Calculated properties

PBE run on wurtzite AlN, -1.5% biaxial strain in the (0001) plane finished: strain along the (0001) plane normal = 0.797 %
PBE+D3(BJ) run on MoSTe in P-3m1, -3% biaxial strain in the (0001) plane finished: strain along the (0001) plane normal = 1.242 %
PBE run on FeCrAs2 in P-3m1, +0.5% biaxial strain in the (0001) plane finished: strain along the (0001) plane normal = -0.390 %
PBE+D3(BJ) run on Sb2STe2 in R3m, +2.25% biaxial strain in the (0001) plane finished: strain along the (0001) plane normal = -2.564 %